Simulation summary

According to PBEsol, KLaZrTiO6 (I-4) has a hole eff. mass (directional harmonic avg.) of 1.227 mₑ. According to r2SCAN, a sheet of Pt4Se3STe4 has a hole eff. mass (directional harmonic avg.) of 0.994 mₑ. According to r2SCAN, SnSiGe₂O₈ (C2) has a hole eff. mass (directional harmonic avg.) of 3.156 mₑ, a highest Γ-point phonon frequency of the simulation cell of 1060 1/cm and an excess enthalpy over a mechanical mixture of C2 SnSi₃O₈ and C2 SnGe₃O₈ of 3.850 meV/atom. At the PBE+U level, KRb3NiHgO4 (Amm2) (remark: doubtful) shows a hole eff. mass (directional harmonic avg.) of 2.758 mₑ. At the r2SCAN level, In2Ga3BAl2P8 (Pm) shows a hole eff. mass (directional harmonic avg.) of 0.268 mₑ and an excess enthalpy over a mechanical mixture of Amm2 InGa₂AlP₄ and Amm2 InB₂AlP₄ of 21.27 meV/atom. According to LDA, a sheet of W2SSe2Te (Cm) (1 layer) has a hole eff. mass (directional harmonic avg.) of 0.496 mₑ. At the PBEsol level, MgCd₂Te₂S (Imm2) (remark: doubtful: it relaxed to a cell whose proportions differ from the given one's by over 8%) shows a hole eff. mass (directional harmonic avg.) of 0.566 mₑ and an excess enthalpy over a mechanical mixture of Imm2 MgCd₂S₃ and Imm2 MgCd₂Te₃ of 3.848 meV/atom. According to RPBE, Na2K2HCl3 (I4/mmm) (remark: doubtful) has a hole eff. mass (directional harmonic avg.) of 5.234 mₑ.